Computed values

When [Fe(C6H5N3)(OH)(H2O)4]2+ (solvent: water) (octahedral, sextet, ligand bound by 1 ring N, protonated at ring N; ligand, in any protonation state: benzotriazole) is calculated with ωB97M-V/SMD//B3LYP-D4 with no outer waters, the WBI between Fe and the donor N atom in the ligand ring is 0.26, the WBI(Fe–OH) is 0.72, the smallest Wiberg bond order among the Fe–OH2 bonds is 0.16 and the largest Fe–water Wiberg bond order is 0.22.
When Fe(C2H3N3)(H2O)5³⁺ (aq) (octahedral, sextet, ligand bound by 1 ring N, protonated at ring N; ligand, in any protonation state: 1,2,3-triazole) is calculated with ωB97M-V/SMD//B3LYP-D4 with no outer waters, the WBI between Fe and the donor N atom in the ligand ring is 0.30, the smallest Wiberg bond order among the Fe–OH2 bonds is 0.25 and the largest Fe–water Wiberg bond order is 0.27.
We ran ωB97M-V/SMD//B3LYP-D4 with no outer waters on aqueous [Fe(C2H4N4)(OH)(H2O)4]²⁺ (octahedral, sextet, ligand bound by 1 ring N, protonated at ring N; ligand, in any protonation state: 3-amino-1,2,4-triazole) and found that its WBI between Fe and the donor N atom in the ligand ring is 0.33, its WBI(Fe–OH) is 0.65, its smallest Wiberg bond order among the Fe–OH2 bonds is 0.17 and its largest Fe–water Wiberg bond order is 0.21.